- TiPtAuZn (I-4m2): r2SCAN meta-GGA (remark: doubtful) Drude plasma energy (in the basal plane) 4.994 eV
- AlCaGe2In (P3m1): DFT (PBEsol) (remark: doubtful) Drude plasma energy (in the basal plane) 2.515 eV